Computed values

Compound  Symmetry  Case  Method  Net spin moment of the cell [μB]  Largest spin moment on one atom [μB]
HfZr2TiO8 (hafnium zirconium titanium oxide)  P-42m  N_O defect (3-fold site), 12.5% N  DFT-r2SCAN  1  0.561